DFT results

compound	system	method	remark	(+2/+1) charge transition level above the VBM of GaN [eV]	(+1/0) charge transition level above the VBM of GaN [eV]	(0/-1) charge transition level above the VBM of GaN [eV]
N vacancy with 2 H atoms added near the interface between Al2O3 and GaN(0001)	1.5 Å from the Al2O3/Ga-face GaN(0001) interface (interface 1), on the GaN side	hybrid DFT (HSE06)	one site in one model; a metastable level; this method missed its lab check	1.14	3.14	2.63